{"compound": "trigonal Pd2AuSn2", "space_group": "P-3m1", "method": "r2SCAN", "interband ε2 (3 eV)": 8.1, "interband ε2 (5 eV)": 6.0}
{"compound": "orthorhombic Ca2Au2Sn", "space_group": "Immm", "method": "r2SCAN", "states at the Fermi level per eV per atom of its element (Ca 3d)": 0.23, "states at the Fermi level per eV per atom of its element (Au 5d)": 0.052, "states at the Fermi level per eV per atom of its element (Sn 5s)": 0.028, "states at the Fermi level per eV per atom of its element (Sn 5p)": 0.37}
{"compound": "LaMnCoC2", "space_group": "I-4m2", "method": "r2SCAN", "unscreened plasma energy of free electrons [eV]": 2.40, "least unscreened plasma energy over polarisations [eV]": 1.56, "lowest plasmon [eV]": 11.73, "sunlight absorbed by an opaque piece [%]": 47, "daylight through a 10 nm film [%]": 28, "width of hyperbolic range [eV]": 0.00}
{"compound": "La3CO2", "space_group": "P-3m1", "method": "r2SCAN", "calculated band gap [eV]": 0.0}